First-principles data

Task: estimate the PBEsol result for a Bi_{Ti} center in Mg2TiO4 (Pbam) (1-in-4 replacement).
Answer: substitutional energy 7.45 eV

Task: estimate the mBEEF result for a V_{Si}^{0} center (5-fold site) in CeOsSi3 (I4mm) (vs. pure elements, 25 atoms/cell) (remark: doubtful: it includes the strain energy of another functional's geometry).
Answer: energy of formation 2.55 eV

Q: What does r2SCAN give for a (10-10)-oriented surface of Mg2RuGa (P63/mmc) (11.2 Å thin film)?
A: The WF is 3.63 eV.

Task: estimate the HSE06 result for a (001)-oriented surface of TlMnCl3 (Pnma) (7.2 Å thin film).
Answer: average nearest-neighbor distance 2.603 Å, film thickness (nucleus to nucleus) 5.956 Å and shortest nearest-neighbor distance 2.438 Å

Task: estimate the PBEsol result for YPtZnAl2 (I4mm).
Answer: lowest q = 0 optical phonon frequency ν_opt (minus sign if imaginary) 85.48 cm^-1

Task: estimate the HISS result for a V_{Se}^{0} center (next to 1 Ag, 1 Mn and 2 Sn) in AgMnSnSe4 (Imma) (supercell size: 28 atoms).
Answer: M_tot per cell 14.76 μB and maximum spin magnetic moment on a single atom 4.291 μB

Task: estimate the HSE06 result for Mg2LaZn4 (I4/mmm) (remark: doubtful).
Answer: near-Fermi-level density of states (DOS, window half-width ≈ 0.2 eV) 0.325 states/eV per atom

Q: What does HSE06 give for a Cd_{Ga}^{0} center in CuCd2GaS4 (Cm) (supercell size: 32 atoms) (remark: doubtful)?
A: The M_tot per cell is 1 μB.

Q: What does rVV10 give for a 2D slab of HfTe5 (Cm) (number of layers: 1)?
A: The cleaving energy is 0.36 J m⁻².

Q: What does r2SCAN give for a Cd_{Ta} center in TaIrSi (Pnma) (1-in-8 replacement)?
A: The near-Fermi-level density of states (DOS, window half-width ≈ 0.4 eV) is 0.343 states/eV per atom.

Q: What does r2SCAN+D3(BJ) give for Ag substituting for Mg in wurtzite MgSe (P63mc) (1 in 24)?
A: The M_tot per cell is 1 μB and the maximum spin magnetic moment on a single atom is 0.248 μB.

Q: What does LDA give for Ba substituting for Rb (next to 4 Au and 2 Br) in Rb3AuBr2 (I4/mmm) (1 in 15) (remark: doubtful: it includes the strain energy of another functional's geometry)?
A: The substitutional energy is -0.85 eV.

Task: estimate the OFR2 result for a Pb_{As} center in LaPtAs (P63/mmc) (1-in-12 replacement) (remark: doubtful: it includes the strain energy of another functional's geometry).
Answer: substitutional energy 1.91 eV

Q: What does r2SCAN give for a (010)-oriented slab of AgF2 (~11 Å thick, outermost F replaced by I)?
A: The near-Fermi-level density of states (DOS, window half-width ≈ 0.2 eV) is 0.581 states/eV per atom.

Q: What does r2SCAN give for a Nb_{Ti}^{0} center in ordered TiTa2.5Nb0.5 (I4/mmm) (vs. pure elements, 32 atoms/cell)?
A: The energy of formation is -0.28 eV.

Q: What does HSE06 give for a (010)-oriented surface of CsSnF2Br (Cm) (7.1 Å thin film) (remark: doubtful: it includes the strain energy of another functional's geometry)?
A: The E_surf is 0.07 J m⁻².

Q: What does MACE-MPA-0 (machine-learned potential) give for ordered Ta0.5Nb0.5Se4 (P422)?
A: The V/N is 23.1 Å³ per atom.

Task: estimate the HSE12 result for the (10-10) surface of LuIrSn (P-62m) (6.4 Å film) (remark: doubtful: it includes the strain energy of another functional's geometry).
Answer: E_surf 1.62 J m⁻²

Q: What does PBEsol give for a (001)-oriented surface of B20 MnSi (8.9 Å thin film)?
A: The E_surf is 2.47 J m⁻².

Task: estimate the PBEsol result for a (11-20)-oriented surface of SrMgPd2 (R-3m) (9.0 Å thin film).
Answer: WF 3.55 eV

Q: What does HSE06 give for a Ti_{Ta} center (3-fold site) in Ta3AlC2 MAX phase (1-in-24 replacement)?
A: The near-Fermi-level density of states (DOS, window half-width ≈ 0.4 eV) is 0.181 states/eV per atom.

Q: What does vdW-DF3-opt2 give for a (101)-oriented surface of Zr4NiBi2 (I4/mcm) (11.5 Å thin film)?
A: The near-Fermi-level density of states (DOS, window half-width ≈ 0.2 eV) is 1.040 states/eV per atom.

Task: estimate the HSE06 result for HfCo2BGe (I4mm).
Answer: theoretical electronic band gap 0.00 eV

Q: What does r2SCAN+D3(BJ) give for CdSn3Zn2O6 (Cm)?
A: The lattice parameter a is 14.17 Å, the unit-cell edge length b is 5.406 Å and the unit-cell edge length c is 5.269 Å.

Task: estimate the PBEsol result for a (10-11)-oriented surface of BaV2F6 (P-31m) (14.3 Å thin film) (remark: not the ground state).
Answer: net magnetic moment μ 0.67 μB/atom

Task: estimate the N12 result for CaCuPd3Zn2 (Fmm2).
Answer: near-Fermi-level density of states (DOS, window half-width ≈ 0.4 eV) 0.348 states/eV per atom and excess enthalpy over a mechanical mixture of I4/mmm CaCu4Zn2 and I4/mmm CaPd4Zn2 -36.58 meV atom⁻¹

Q: What does LDA give for a (001)-oriented surface of Ag4Cu (C2/c) (4.6 Å thin film) (remark: doubtful)?
A: The WF is 4.97 eV.

Task: estimate the PET-OMAD-S (machine-learned potential) result for Ba5Ca (P-62m).
Answer: bulk modulus 8 GPa

Q: What does rVV10 give for a 2D slab of Sn2InSbTe5 (Cmc21) (2-layer slab)?
A: The electron effective mass is 0.21 mₑ.

Q: What does r2SCAN give for an I_{Te} center in Ag2CdSnTe4 (I-42m) (1-in-16 replacement)?
A: The theoretical HOMO-LUMO gap is 0.000 eV.

Q: What does r2SCAN give for a neutral Sr vacancy (6-fold site) in Sr3VSi2O8 (P-3m1) (42-atom cell)?
A: The M_tot per cell is 7 μB and the maximum spin magnetic moment on a single atom is 2.333 μB.

Task: estimate the PET-OMat-S+D3(BJ) (machine-learned potential) result for a Zn_{Cd} center in BeCd4Te5 (I-4) (1-in-12 replacement).
Answer: substitutional energy -0.03 eV